compound & space group & system & theory & result \\
\hline
Sr6Si2O & P21/c & (010) surface, ending in Sr over Sr and Si & r2SCAN & outer atoms move out from slab middle (Sr) -0.16 Å \\
orthorhombic Be1 Ge1 N2 (110) & Pna2$_{1}$ & GeN-terminated, with GeN and BeN beneath & r2SCAN & outer atoms move out from slab middle (N) 0.38 Å; outer atoms move out from slab middle (Ge) -0.07 Å \\